DFT results

With r2SCAN+rVV10, we obtain for Pm-3m MgAg(100) on Pa-3 SrN2O6(100) (remark: this method failed a lab check: work of separation) a W_sep of 2.64 J m⁻².
Calculations on the indium arsenide (110) (F4̄3m)/TiPtGe(110) (F4̄3m) interface with r2SCAN+rVV10 yield a W_sep of 2.34 J m⁻², a shortest film–substrate distance of 2.55 Å and a dipole-induced potential shift at the interface of -0.127 eV.
Calculations on the Bi₂In₄S₉(001) (P2₁/m)/silicon(110) (Fd3̄m) interface, fit 2 with r2SCAN+rVV10 yield a W_sep of 1.67 J m⁻², a shortest film–substrate distance of 2.13 Å and a dipole-induced potential shift at the interface of -0.134 eV.
Calculations on Pnma InSbS3(001) on P21/m In6S7(001) with r2SCAN+rVV10 yield a W_sep of 0.491 J m⁻², a shortest film–substrate distance of 2.90 Å and a dipole-induced potential shift at the interface of -0.748 eV.